Relaxed structures from a DFT study of the reaction I* + H* → HI(g) (recombinative desorption) at neighbouring atoms of two dimers in one row (Ge-I and Ge-H) on otherwise H-covered Ge(001)-2×1

They can include metastable forms and reference structures, such as a clean host or a free molecule. Learned potentials proposed many of the starting structures, and made any amorphous part.

A slab (Ge112H47I), relaxed in r2SCAN+rVV10 with the first 64 atoms held:
160
Lattice="16.001 0 0 0 16.001 0 0 0 25" pbc="T T F"
H 2 0.829 6
H 6 0.829 6
H 10.001 0.829 6
H 14.001 0.829 6
H 2 3.171 6
H 6 3.171 6
H 10.001 3.171 6
H 14.001 3.171 6
H 2 4.829 6
H 6 4.829 6
H 10.001 4.829 6
H 14.001 4.829 6
H 2 7.171 6
H 6 7.171 6
H 10.001 7.171 6
H 14.001 7.171 6
H 2 8.83 6
H 6 8.83 6
H 10.001 8.83 6
H 14.001 8.83 6
H 2 11.172 6
H 6 11.172 6
H 10.001 11.172 6
H 14.001 11.172 6
H 2 12.83 6
H 6 12.83 6
H 10.001 12.83 6
H 14.001 12.83 6
H 2 15.172 6
H 6 15.172 6
H 10.001 15.172 6
H 14.001 15.172 6
Ge 2 2 7
Ge 6 2 7
Ge 10.001 2 7
Ge 14.001 2 7
Ge 2 6 7
Ge 6 6 7
Ge 10.001 6 7
Ge 14.001 6 7
Ge 2 10.001 7
Ge 6 10.001 7
Ge 10.001 10.001 7
Ge 14.001 10.001 7
Ge 2 14.001 7
Ge 6 14.001 7
Ge 10.001 14.001 7
Ge 14.001 14.001 7
Ge 0 2 8.414
Ge 4 2 8.414
Ge 8.001 2 8.414
Ge 12.001 2 8.414
Ge 0 6 8.414
Ge 4 6 8.414
Ge 8.001 6 8.414
Ge 12.001 6 8.414
Ge 0 10.001 8.414
Ge 4 10.001 8.414
Ge 8.001 10.001 8.414
Ge 12.001 10.001 8.414
Ge 0 14.001 8.414
Ge 4 14.001 8.414
Ge 8.001 14.001 8.414
Ge 12.001 14.001 8.414
Ge 4.032 0 9.823
Ge 7.969 0 9.823
Ge 12.032 0 9.823
Ge 15.969 0 9.823
Ge 4.029 3.999 9.821
Ge 7.969 4.001 9.823
Ge 12.034 4 9.822
Ge 15.97 4 9.823
Ge 4.03 8 9.822
Ge 7.969 8.001 9.822
Ge 12.034 8 9.822
Ge 15.97 8.001 9.823
Ge 4.029 12.001 9.821
Ge 7.969 12.001 9.823
Ge 12.034 12.001 9.822
Ge 15.97 12.001 9.822
Ge 2 0 11.15
Ge 10.002 3.998 11.147
Ge 10.002 8.001 11.147
Ge 10.002 12.003 11.147
Ge 10.001 0 11.15
Ge 2 4.001 11.15
Ge 2 8 11.151
Ge 2 12 11.15
Ge 6 0 11.321
Ge 14.001 0 11.322
Ge 5.997 3.997 11.317
Ge 14.002 4 11.321
Ge 5.999 8 11.318
Ge 14.002 8.001 11.323
Ge 5.997 12.004 11.317
Ge 14.002 12.001 11.32
Ge 2 2 12.513
Ge 10 2.001 12.514
Ge 2.001 6 12.514
Ge 10.006 6.001 12.51
Ge 2.001 10 12.514
Ge 10.007 10 12.51
Ge 2 14.001 12.513
Ge 10 14.001 12.514
Ge 5.999 2 12.784
Ge 14.001 2 12.784
Ge 5.988 5.997 12.776
Ge 14.004 5.999 12.784
Ge 5.988 10.004 12.776
Ge 14.005 10.002 12.784
Ge 5.999 14.001 12.784
Ge 14.001 14.001 12.784
Ge 0.119 2 14.073
Ge 3.881 2 14.073
Ge 8.118 2.001 14.073
Ge 11.882 2.001 14.074
Ge 0.12 6.001 14.074
Ge 3.88 6.001 14.077
Ge 8.108 5.974 14.054
Ge 11.887 5.996 14.076
Ge 0.12 10 14.074
Ge 3.88 9.999 14.078
Ge 8.108 10.028 14.054
Ge 11.888 10.006 14.076
Ge 0.119 14 14.073
Ge 3.881 14 14.073
Ge 8.118 14.001 14.073
Ge 11.882 14 14.074
Ge 0.753 0 15.333
Ge 3.248 0 15.334
Ge 8.752 0 15.334
Ge 11.247 0 15.335
Ge 0.753 4 15.334
Ge 3.249 3.999 15.336
Ge 8.752 3.997 15.342
Ge 11.246 3.999 15.339
Ge 0.756 8 15.335
Ge 3.253 8 15.342
Ge 8.759 8.001 15.268
Ge 11.265 8.001 15.335
Ge 0.754 12.001 15.334
Ge 3.249 12.001 15.336
Ge 8.751 12.005 15.342
Ge 11.246 12.002 15.339
H 0.216 -0.001 16.775
H 3.784 0.001 16.775
H 8.215 0 16.775
H 11.783 0.001 16.776
H 0.216 3.999 16.776
H 3.785 3.999 16.777
H 8.206 4.008 16.778
H 11.783 4.001 16.78
H 0.215 8 16.774
H 3.788 8.001 16.782
H 11.744 8.001 16.795
H 0.216 12 16.776
H 3.786 12.002 16.777
H 8.205 11.992 16.778
H 11.783 12.001 16.78
I 7.802 8.003 17.644
